Calculated properties

Formula & Symmetry & Case & Theory & Remark & Isotropic hyperfine parameter a for ²⁷Al [MHz] & Axial hyperfine coupling constant b of ²⁷Al with A∥ = a + 2b [MHz] \\
\hline
θ-Al2O3 & - & aluminum–oxygen divacancy, charge -2, spin 1/2, on the Al site with 4 O at a mean 1.77 Å and the O site with 3 Al at a mean 1.83 Å, about Cs symmetry, nucleus: Al with 5 O at 1.85 to 1.99 Å, with the most spin, mean of 2 alike & HSE06 & the isotropic part lacks core polarization & 316 & 18.9 \\
wurtzite AlN & P63mc & silicon replacing nitrogen, charge 0, spin 1/2, about C1 symmetry, nucleus: Al with 4 N at 1.87 to 1.90 Å, 4.84 Å from the atom with the most spin, mean of 2 alike & DD-PBE0 on HSE06 geometries & rough, as it's sensitive to the k-mesh; the isotropic part lacks core polarization & 5.30 & 1.76 \\